Calculated properties

ordered Hf2Zr1.5Ti1.5Rh (R-3m) was studied in GGA-PBEsol, where its energy of formation equals -0.26 eV/atom.
Ca2YZn3 (P4/mmm) was studied in r²SCAN, where its energy of formation equals -0.29 eV/atom.
Within r²SCAN, SrCa5O6 (C2/m) is found to have an energy of formation of -3.16 eV/atom.
Within GGA-PBEsol, CaY2O4 (Fd-3m) is found to have an energy of formation of -3.44 eV/atom.